DFT results

Task: estimate the GGA-PBEsol result for Ca2Sc3Se6 [C2/m].
Answer: incompressibility 56 GPa